DFT results

We ran r²SCAN+rVV10 on La₄GaSe₃ (lanthanum gallium selenide) in Pm3̄m and found that its calculated band gap is 0.0 eV. When intermetallic FeBe₄Al in F4̄3m is calculated with DFT-r2SCAN, the CIELAB lightness L* is 76, the a* coordinate in CIELAB color space is 0.00, the colour coordinate b* is 0.00 and the CIELAB chroma C* is 1.